Q: What does optB88-vdW on rev-vdW-DF2 geometries give for an ordered monolayer of the silanetriol C8H20O3Si (O-H* + R-Si(OH)3 → O-Si(OH)2R* + H2O, R = octyl) on hydroxylated (0001) surface of α-quartz SiO2 (geminal silanols, 9.7 OH/nm²) (remark: not checked against measurements; the silanes aren't cross-linked; a small difference, which magnifies errors)?
A: The differential reaction energy per molecule from 3.25 to 4.87 molecules/nm² (negative = favorable) is -1.5 eV.

Task: estimate the r2SCAN on r2SCAN+rVV10 geometries result for an N atom (in C4H13NSi2; bonded to H and 2 Si, and to Rh of the surface) of reacted SiMe3(NHSiMe3) (split into C4H13NSi2 (on Rh) and 2 × CH3 (on Rh)) on clean Rh(111) surface (adsorbed at a surface density of 1.01 × 10¹⁴ per cm²) (remark: other products may be lower).
Answer: ground-state q_Bader(N) -1.83 e, Bader charge on core-ionised N, counting the hole's positive charge -1.56 e and adsorbate's uptake of Bader electrons in response to core ionisation (overstates the charge transfer) 0.73